| crystal | symmetry | system | method | remark | result |
|---|---|---|---|---|---|
| monoclinic hafnia | - | Ca_Hf-W_Hf associate, charge -1, spin 1/2, about C1 symmetry | DD-PBE0 on HSE06 geometries | - | combined contribution of all calcium atoms to the net spin magnetisation 0.00 electrons; combined contribution of all hafnium atoms to the net spin magnetisation 0.04 electrons; combined contribution of all oxygen atoms to the net spin magnetisation 0.22 electrons; combined contribution of all tungsten atoms to the net spin magnetisation 0.74 electrons |
| shorted metal-ferroelectric-metal structure of Pca2_1 ZrO2(111) with Ru(0001) as top and bottom electrodes | - | 6 cation planes thick, hcp Ru strained to fit the film, abrupt single-domain model, polarization counted from cubic fluorite, with 1/2 O removed for each outermost cation at its top interface, polarized toward the top interface | LDA on r2SCAN+rVV10 geometries | not checked against measurements | change in the top electron barrier on going from the stoichiometric to the off-stoichiometric interface -0.39 eV |
| wurtzite AlN | P63mc | Sc on Al's site next to interstitial N, charge +1, Cs symmetry | PBEsol at r2SCAN's lattice | - | d(N–N) at the defect 1.263 angstrom |
| silicon-rich amorphous SiN:H network in which H makes up 13% of the atoms (Si52N56H16 cell) | - | reaction Si-H + HBr → Si-Br + H2 of one molecule with one Si-H bond, at one 1.48 Å bond picked for a low transition state, with the attacked Si bonded to 1 H and 3 N, and the leaving H to 1 Si, with the molecule beside it, before it reacts | r2SCAN+rVV10 | the glass is a bond-switching model | Si(attacked)–H(leaving) distance 1.48 angstrom; interatomic distance from the attacked Si center to the Br of the reacting molecule 3.73 angstrom; distance of the transferred hydrogen atom from the molecule's bromine atom 1.48 angstrom; separation between the leaving and transferred hydrogen atoms 2.91 angstrom |
| HZO | Pc | Si_Hf-Va_O associate, polar orthorhombic phase, Hf and Zr in alternate (001) planes, charge -2, at a 3-fold site of O, C1 symmetry, atom: the defect's Si, with 2 O, 1 Zr and 1 Hf as neighbours | RPBE at r2SCAN's lattice | - | Einstein frequency along the stiffest axis (all other atoms fixed) 448 cm-1 |
| bulk PbF2 | Fm-3m | etch reaction PbF2(s) + TMEDA(g) → PbF2(TMEDA)(g) (TMEDA = tetramethylethylenediamine) | RPBE//r2SCAN+rVV10 | only r2SCAN+rVV10 has a lab check's verdict | overall ΔE per removed atom 0.69 eV |
| gaseous CrO2ClI | - | - | ωB97X-D3(BJ) | - | permanent electric dipole moment (μ) 1.09 D |
| reaction Ni(dmap)2* → Ni(dmap)* + dmap* on Ni/Si-terminated NiSi(010) (axes b < a < c) | - | dmap: 1-dimethylamino-2-propoxide | harmonic transition-state theory on r2SCAN+rVV10//rev-vdW-DF2 | the same calculation in rev-vdW-DF2 missed its lab check on barriers | log10 kf(200 °C) in s⁻¹ 13.0; log10 kf(300 °C) in s⁻¹ 13.1; log10 kf(400 °C) in s⁻¹ 13.1; log10 of the reverse rate coefficient in s⁻¹ per surface site at 300 °C, for unit coverages of the reacting species -6.9; common logarithm of the reaction probability per molecule striking the surface from the gas at 300 °C 0.0 |
| Ir(111), with a quarter layer of O in fcc hollows (2×2) | - | band of the symmetric Ir-O stretch of OH bonded to two Ir (one mode per cell) at the reacting site after the step Ru(EtCp)2 → C14H17Ru* + H* (Ru(EtCp)2 dissociates at a C-H bond of an ethyl's CH3), 1.0 nm² cell | rev-vdW-DF2 | such values missed their lab check in r2SCAN+rVV10; the product may have lower forms | harmonic vibrational wavenumber ν̃ 404 cm-1 |
| a free-standing (101) film of 4 cation layers cut from anatase (I41/amd) TiO2 | - | 2×1 cell, with 1 × (O replaced by 2 Cl) on each face per 39 Å² cell | one-shot HSE06 on r2SCAN+rVV10 orbitals and geometries | not checked against measurements; one-shot gaps come out too wide in this compound; the k-mesh can miss a band edge | electron affinity from the bulk CBM, averaged over both surfaces 5.44 eV |
| glassy Ga2O3 | - | O atom (neighbours Ga at 1.88 Å (which has 4 O), Ga at 1.90 Å (4 O), Ga at 1.94 Å (4 O); 2.56 Å from the defect) at an O vacancy (charge 0; the missing O was bonded to 3 Ga; nearest metals Ga at 1.4 Å, Ga at 1.8 Å, Ga at 2.2 Å, Ga at 2.8 Å and Ga at 3.0 Å) | DFT (r2SCAN) | not checked against measurements; a learned potential made the glass; with the core hole its sign may differ | O 1s binding energy shift without final-state effects, relative to the O average in the defect-free film 0.87 eV; initial-state O 1s core-level binding energy shift relative to the same atom in the defect-free structure 0.57 eV |
| reaction Ni(iPr-dad)2* → Ni(CH3CH(CH3)NCHCHNC(CH3)CH3)(iPr-dad)* + H* on Al/Ni-terminated NiAl(110) precovered with 0.6 iPr-dad per nm² | - | 1.64 nm² cell, iPr-dad: 1,4-diisopropyl-1,4-diazabutadiene | r2SCAN+rVV10//rev-vdW-DF2 | the same calculation in rev-vdW-DF2 missed its lab check on clean surfaces' barriers; any barrier to entering the layer is left out | ETS − E(gas-phase reactant) -0.73 eV |